DFT results

With BLYP, we obtain for Ca2IrPtSn4 (#38) a ΔEf of -0.6 eV per atom.

With HSE, we obtain for Ir3RhP8 (#1) a ΔEf of -0.9 eV per atom.

When Ni3B (orthorhombic, Pnma) is measured, the formation enthalpy is -88.9 kJ/mol, or -0.23 eV/atom (298 K). With GGA-PBEsol, we obtain for Ni3B (#63) a ΔEf of -0.3 eV per atom.

Calculations on ordered Zr0.5Ti0.5Sb (#4) with MS-PBEl (remark: doubtful: it includes the strain energy of another functional's geometry) yield a ΔEf of -0.7 eV per atom.

Calculations on Zr3TaSe8 (#166) with mBEEF (remark: doubtful: it includes the strain energy of another functional's geometry) yield a ΔEf of -1.2 eV per atom.

With r²SCAN, we obtain for Ag5Sn (#65) a ΔEf of 0.0 eV per atom.

Calculations on La2InGe (#38) with MACE-MPA-0 (machine-learned potential) yield a ΔEf of -0.7 eV per atom.

Calculations on VRuTe3 (#148) with BEEF-vdW yield a ΔEf of -0.2 eV per atom.

Calculations on Cu3Mo2O9 (#2) with HSE (remark: doubtful: it includes the strain energy of another functional's geometry) yield a ΔEf of -1.4 eV per atom.

With r2SCAN+rVV10, we obtain for ZrNi2Si (#194) a ΔEf of -0.8 eV per atom.

With r2SCAN+D3(BJ), we obtain for TiSTe (P2/m) a ΔEf of -1.2 eV per atom.

Calculations on ordered Hf0.625Ti0.375C (#12) with PET-OMat-S (machine-learned potential) yield a ΔEf of -0.4 eV per atom.